Relaxed structures from a DFT study of Cl on S's site next to a vacancy of S in ZnS (F-43m)

They can include metastable forms, forms that only their symmetry keeps from distorting, and reference structures, such as a clean host or a free molecule. Many lattices were held, and may come from another functional. Learned potentials proposed many of the starting structures, and made any amorphous part.

A supercell with the defect (1 Cl, 106 S and 108 Zn atoms, charge +1), relaxed in r2SCAN:
215
Lattice="0 16.1704 0 -16.1704 0 0 0 0 16.1704" pbc="T T T"
Zn -13.481 2.709 0.004
Zn -8.108 2.672 0.001
Zn -2.695 2.668 0.018
Zn -10.795 5.386 0
Zn -13.463 8.076 0.031
Zn -8.112 8.085 0.018
Zn -8.071 13.469 0.004
Zn -2.704 13.488 0.031
Zn -5.393 16.155 0
Zn -2.174 8.606 0.384
S -14.821 1.349 1.346
S -1.342 4.045 1.331
S -12.118 9.44 1.347
S -6.735 9.438 1.331
S -9.431 12.129 1.346
S -1.34 14.832 1.347
S -9.437 1.343 1.366
S -4.047 1.336 1.354
S -6.752 4.028 1.372
S -12.156 4.069 1.356
S -9.444 6.733 1.354
Cl -4.063 6.717 1.393
S -14.896 6.815 1.359
S -14.801 12.149 1.366
S -3.965 12.055 1.36
S -12.12 14.83 1.356
S -6.711 14.794 1.356
Zn -0.276 8.246 2.472
Zn -2.534 10.504 2.472
Zn -16.167 2.686 2.692
Zn -10.807 2.704 2.698
Zn -5.401 2.661 2.707
Zn -13.518 5.435 2.69
Zn -8.12 5.379 2.707
Zn -10.784 8.09 2.704
Zn -13.477 10.748 2.712
Zn -8.094 10.784 2.692
Zn -5.346 13.433 2.69
Zn -10.784 13.464 2.702
Zn -0.032 13.474 2.712
Zn -8.076 16.143 2.698
Zn -13.486 16.166 2.702
Zn -2.69 16.167 2.704
Zn -2.604 5.26 2.81
Zn -5.52 8.176 2.81
S -14.933 9.407 3.933
S -1.373 12.017 3.933
S -12.143 1.348 4.047
S -1.348 1.35 4.044
S -14.838 4.057 4.03
S -12.148 6.753 4.036
S -1.37 6.785 3.991
S -9.43 9.432 4.044
S -3.995 9.41 3.991
S -12.141 12.115 4.041
S -6.723 12.112 4.03
S -14.835 14.809 4.041
S -9.432 14.808 4.047
S -4.027 14.803 4.036
S -6.741 1.328 4.057
S -9.452 4.039 4.057
S -4.066 4.021 4.062
S -6.759 6.714 4.062
Zn -13.538 8.107 5.334
Zn -2.673 13.412 5.335
Zn -13.494 2.707 5.388
Zn -8.096 2.684 5.402
Zn -2.694 2.671 5.416
Zn -10.808 5.402 5.396
Zn -5.402 5.378 5.424
Zn -0.004 5.423 5.36
Zn -8.109 8.086 5.416
Zn -2.716 8.064 5.409
Zn -10.786 10.776 5.393
Zn -5.357 10.776 5.36
Zn -0.012 10.768 5.355
Zn -13.484 13.467 5.393
Zn -8.073 13.456 5.388
Zn -5.378 16.143 5.396
Zn -10.784 16.166 5.388
Zn -0.004 16.164 5.393
S -9.44 1.34 6.745
S -4.043 1.332 6.75
S -14.836 1.353 6.735
S -12.146 4.049 6.742
S -1.352 4.067 6.715
S -9.448 6.737 6.75
S -14.841 6.756 6.72
S -12.162 9.425 6.705
S -6.713 9.428 6.715
S -1.354 9.425 6.723
S -14.842 12.108 6.714
S -9.427 12.115 6.735
S -4.024 12.109 6.72
S -12.133 14.817 6.734
S -6.731 14.804 6.742
S -1.354 14.788 6.705
S -6.747 4.033 6.756
S -4.051 6.729 6.752
Zn -13.479 0.004 8.078
Zn -10.788 2.701 8.087
Zn -5.383 2.688 8.106
Zn -0.01 2.717 8.074
Zn -13.498 5.409 8.08
Zn -8.092 5.397 8.106
Zn -2.69 5.385 8.1
Zn -10.807 8.099 8.082
Zn -5.394 8.089 8.1
Zn -0.013 8.093 8.085
Zn -13.488 10.775 8.07
Zn -8.063 10.77 8.074
Zn -2.687 10.767 8.085
Zn -10.775 13.471 8.078
Zn -5.371 13.453 8.08
Zn -0.005 13.462 8.07
Zn -2.68 16.144 8.082
Zn -8.079 16.162 8.087
S -6.736 1.342 9.443
S -12.134 1.351 9.433
S -1.357 1.365 9.427
S -9.438 4.044 9.443
S -4.039 4.05 9.449
S -14.839 4.059 9.436
S -12.145 6.747 9.436
S -6.73 6.74 9.449
S -1.347 6.741 9.437
S -14.83 9.433 9.431
S -9.415 9.423 9.427
S -4.039 9.433 9.437
S -12.129 12.119 9.419
S -6.721 12.112 9.436
S -1.347 12.121 9.431
S -14.831 14.821 9.419
S -9.429 14.816 9.433
S -4.033 14.805 9.436
Zn -16.168 0.02 10.761
Zn -10.774 0.005 10.774
Zn -13.481 2.71 10.774
Zn -8.079 2.701 10.789
Zn -2.686 2.72 10.808
Zn -10.787 5.404 10.779
Zn -5.374 5.406 10.806
Zn -0.011 5.398 10.799
Zn -13.495 8.089 10.789
Zn -8.06 8.094 10.807
Zn -2.683 8.097 10.777
Zn -16.168 10.782 10.779
Zn -10.76 10.782 10.761
Zn -5.382 10.769 10.799
Zn -13.466 13.484 10.76
Zn -8.07 13.469 10.774
Zn -2.69 13.455 10.789
Zn -5.376 16.163 10.779
S -4.033 1.349 12.134
S -14.832 1.364 12.127
S -9.429 1.351 12.132
S -12.132 4.053 12.13
S -6.728 4.052 12.142
S -9.431 6.747 12.134
S -12.118 9.432 12.116
S -1.343 9.437 12.136
S -14.817 12.134 12.122
S -9.416 12.119 12.127
S -12.124 14.826 12.123
S -6.727 14.819 12.13
S -1.348 14.833 12.116
S -1.364 4.092 12.18
S -14.839 6.748 12.151
S -4.019 6.761 12.154
S -6.688 9.416 12.18
S -4.032 12.111 12.151
Zn -13.444 10.792 13.445
Zn -16.158 13.506 13.445
Zn -13.466 0.021 13.461
Zn -8.074 0.003 13.472
Zn -10.777 2.706 13.473
Zn -5.374 2.697 13.475
Zn -0.007 2.715 13.481
Zn -13.48 5.393 13.479
Zn -8.083 5.406 13.475
Zn -10.784 8.089 13.481
Zn -0.037 8.069 13.494
Zn -2.711 10.743 13.495
Zn -8.065 10.773 13.481
Zn -10.759 13.484 13.461
Zn -5.387 13.47 13.479
Zn -2.691 16.166 13.481
Zn -2.67 5.488 13.556
Zn -5.292 8.11 13.556
S -1.346 1.35 14.824
S -12.127 1.361 14.827
S -6.727 1.352 14.829
S -14.834 4.06 14.833
S -9.427 4.053 14.829
S -4.015 4.055 14.839
S -12.136 6.744 14.829
S -6.725 6.764 14.839
S -14.802 9.422 14.813
S -9.43 9.434 14.824
S -12.12 12.136 14.816
S -6.72 12.116 14.833
S -1.357 12.148 14.813
S -14.814 14.831 14.816
S -9.419 14.823 14.827
S -4.036 14.814 14.829
S -1.385 6.878 14.981
S -3.902 9.395 14.981
Zn -15.933 11.017 15.947
Zn -5.504 5.276 16.08
Zn -16.161 0.007 16.163
Zn -10.774 0.006 16.166
Zn -16.164 5.432 16.154
Zn -10.773 10.79 16.163
Zn -5.349 10.786 16.154
Zn -13.444 13.507 16.161
